DFT results

When TaNi2Al5 in I4/mmm is calculated with r2SCAN, the net magnetic moment μ is 0.00 μ_B/atom.

We ran r2SCAN on tetragonal Hf4TiN4 in I4/m, no. 87 (remark: the magnetic order is undecided) and found that its net magnetic moment μ is 0.04 μ_B/atom.

When tetragonal Sr2AgScO4 in P4/mmm, no. 123 is calculated with r2SCAN, the net magnetic moment μ is 0.00 μ_B/atom.

We ran r2SCAN on YFe in Cmcm and found that its net magnetic moment μ is 0.00 μ_B/atom.

We ran r2SCAN on tetragonal Ti4AlSi7 in I-4m2, no. 119 and found that its net magnetic moment μ is 0.00 μ_B/atom.

We ran HSE06 on triclinic ZnNi9O10 in P-1, no. 2 and found that its net magnetic moment μ is 0.10 μ_B/atom.

When monoclinic Na2AlRhO4 in C2/m, no. 12 is calculated with r2SCAN, the net magnetic moment μ is 0.00 μ_B/atom.

When BaPt2Al5 in Immm is calculated with r2SCAN, the net magnetic moment μ is 0.00 μ_B/atom.

We ran HSE06 on monoclinic NaSr8Cu15O16 in C2/m, no. 12 and found that its net magnetic moment μ is 0.00 μ_B/atom.

We ran r2SCAN+rVV10 on rhombohedral ScGeSe3 in R-3, no. 148 and found that its net magnetic moment μ is 0.00 μ_B/atom.

We ran r2SCAN on eta-MgZn2 in P63/mmc and found that its net magnetic moment μ is 0.00 μ_B/atom.

We ran r2SCAN on Cu3Au-type TiPt3 and found that its net magnetic moment μ is 0.00 μ_B/atom.

We ran HSE06+D3 on CdZn4O5 in I-4m2 and found that its net magnetic moment μ is 0.00 μ_B/atom.

We ran HSE06+D3 on orthorhombic RuW17Se36 in Amm2, no. 38 and found that its net magnetic moment μ is 0.00 μ_B/atom.

When tetragonal Ag3SbO4 in P4_122, no. 91 is calculated with r2SCAN, the net magnetic moment μ is 0.00 μ_B/atom.

When orthorhombic Sc7SiS5 in Cmcm, no. 63 is calculated with r2SCAN, the net magnetic moment μ is 0.00 μ_B/atom.